trigonal Hf₂CS₂ (P3̄m1, no. 164)
functional: DFT-r2SCAN
net spin moment: 0.00 Bohr magnetons per atom

triclinic V₇Nb₇MgAsO₃₂ (P1, no. 1)
functional: r2SCAN+U
E_compound − E_competing phases: 54 meV/atom

trigonal InZnS₂ (P3̄m1, no. 164)
functional: r2SCAN+rVV10
rigidity modulus: 27 GPa
modulus of elasticity: 71 GPa

(110)-oriented orthorhombic La₂CaSiO₆ surface (Cmc2₁, no. 36)
functional: DFT-r2SCAN
surface energy γ: 0.79 J/m^2

(001)-oriented orthorhombic Sn₃CoFe₂ surface (Cmmm, no. 65)
functional: DFT-r2SCAN
surface energy γ: 0.88 J/m^2

LiSr3YMg7N8 (P3m1)
functional: a fit to the RPA's screening (on r2SCAN's bands)
screening wavenumber: 1.31 Å⁻¹

tetragonal dihafnium silicide (I4/mcm, no. 140)
functional: DFT-r2SCAN
net spin moment: 0.00 Bohr magnetons per atom

tetragonal Be₄KP₃ (P4/mmm, no. 123)
functional: DFT-HSE06
calculated lowest direct bandgap: 1.64 eV

trigonal Sn₂Ti₆Hf₃C₆Sb₄ (P3̄1m, no. 162)
functional: DFT-r2SCAN
E_form: -0.74 eV atom⁻¹

orthorhombic SbAsSeS₂ (Pnma, no. 62)
functional: DD-r2SCANH with spin-orbit coupling
calculated band gap Eg: 1.33 eV

LaY3N4 (Pmn21), neutral N vacancy, N-rich
functional: DFT-r2SCAN
defect formation enthalpy ΔHf: 3.71 eV

TlReO3 (C2/c)
functional: r2SCANh
net spin moment: 0.00 Bohr magnetons per atom

Si2(CN2)N2 (Aea2)
functional: DFT-HSE06
calculated band gap Eg: 5.77 eV

orthorhombic platinum monogermanide (Cmc2₁, no. 36)
functional: DFT-r2SCAN
calculated band gap Eg: 0.00 eV
lab value: PtGe (B31, Pnma): band gap 0 eV (a metal, no gap)

orthorhombic WNaO₂N (P2₁2₁2₁, no. 19)
functional: HSE06+D3
average volume per atom: 11.3 A^3/atom

Sr29La2O32 (C2/m)
functional: DFT-r2SCAN
calculated band gap Eg: 3.56 eV

LaCu4P2 (P42/mnm)
functional: DFT (LDA)
average volume per atom: 14.2 A^3/atom

orthorhombic Ac₄O₃I₄ (Pmm2, no. 25)
functional: G0W0@r2SCAN, before the exciton
calculated Eg (G0W0, no excitonic correction): 1.23 eV

Si24O48(O2) (R3m)
functional: DFT-r2SCAN
crystallographic density Dx: 1.46 g/cm^3
E_compound − E_competing phases: 23 meV/atom
cohesive energy Ec: 6.35 eV atom⁻¹

orthorhombic ScYS₃ (Pnma, no. 62)
functional: DFT-r2SCAN
net spin moment: 0.00 Bohr magnetons per atom

rhombohedral zinc orthoperiodate (R3̄, no. 148)
functional: DFT-HSE06
calculated lowest direct bandgap: 3.32 eV
calculated energy gap including spin-orbit interaction: 3.28 eV

hexagonal Ta₃LiS₆ (P6₃22, no. 182)
functional: DFT-r2SCAN
average volume per atom: 19.0 A^3/atom

hexagonal Ga₂Li₃N₃ (P6₃mc, no. 186)
functional: DFT-HSE06
net spin moment: 0.00 Bohr magnetons per atom

orthorhombic BiPbHf (Fddd, no. 70)
functional: DFT-r2SCAN
rigidity modulus: 27 GPa
modulus of elasticity: 71 GPa

(001)-oriented tetragonal NiZr₄Ge surface (I422, no. 97), nonmagnetic calculation
functional: DFT-PBEsol
electron work function: 4.22 eV

(010)-oriented orthorhombic Ta₆C₅ surface (Cmmm, no. 65)
functional: DFT-r2SCAN
surface energy γ: 1.97 J/m^2

CaNiMnO4 (Pmc21)
functional: r2SCAN+U
net spin moment: 0.00 Bohr magnetons per atom

orthorhombic ZnTa₅ (Cmmm, no. 65)
functional: DFT-r2SCAN
crystallographic density Dx: 15.31 g/cm^3
E_compound − E_competing phases: 37 meV/atom
cohesive energy Ec: 6.89 eV atom⁻¹
DOS at EF: 0.70 per eV per atom

trigonal Nb₃₀CsC₁₅O₆ (P3̄1m, no. 162), face: (2 -1 5)
functional: DFT-r2SCAN
⟨γ⟩_Wulff: 0.68 J/m^2
Wulff area ratio A_{hkl}/A_total for the dominant form: 78 %
flatness of the equilibrium crystal habit: 7.26
elongation of the crystal's equilibrium form: 1
sphericity of the Wulff shape: 0.50
ΔEf (5 nm particle): -0.845 eV atom⁻¹

monoclinic AlLiNaCsO₃ (C2/m, no. 12)
functional: PBE0
net spin moment: 0.00 Bohr magnetons per atom

hexagonal CuIr (P6₃/mmc, no. 194)
functional: DFT-r2SCAN
average volume per atom: 13.1 A^3/atom

MnGa3Nb11WO36 (P1)
functional: DFT-r2SCAN
crystallographic density Dx: 5.54 g/cm^3
E_compound − E_competing phases: 80 meV/atom